Simulation summary

According to r2SCAN, LaFeCoC2 (I-4m2, No. 119) has a colour CIELAB (L*) of 78, a colour CIELAB (a*) of -1, a colour CIELAB (b*) of 5 and a colour CIELAB (C*) of 5.
According to r2SCAN, SrCaZnGe (F-43m) has a colour CIELAB (L*) of 80, a colour CIELAB (a*) of 4, a colour CIELAB (b*) of 2 and a colour CIELAB (C*) of 4.
At the r2SCAN level, Ta2Nb5Pt (I4/mmm) shows a colour CIELAB (L*) of 84, a colour CIELAB (a*) of 1, a colour CIELAB (b*) of 4 and a colour CIELAB (C*) of 4.
At the r2SCAN level, MgPdTe (F-43m, No. 216) shows a colour CIELAB (L*) of 65, a colour CIELAB (a*) of 0.00, a colour CIELAB (b*) of -1 and a colour CIELAB (C*) of 1.
According to r2SCAN, LaCuAsP (Imm2, No. 44) has a colour CIELAB (L*) of 72, a colour CIELAB (a*) of 0.00, a colour CIELAB (b*) of -2 and a colour CIELAB (C*) of 2.
At the r2SCAN level, Zn2In (P63/mmc, No. 194) shows a colour CIELAB (L*) of 94, a colour CIELAB (a*) of 1, a colour CIELAB (b*) of -1 and a colour CIELAB (C*) of 1.
According to r2SCAN, Ca3Au2 (P4/mbm, No. 127) has a colour CIELAB (L*) of 87, a colour CIELAB (a*) of -2, a colour CIELAB (b*) of 9 and a colour CIELAB (C*) of 10.
According to r2SCAN, Sc4Pd2CuAl (R-3m) has a colour CIELAB (L*) of 68, a colour CIELAB (a*) of 4, a colour CIELAB (b*) of 5 and a colour CIELAB (C*) of 7.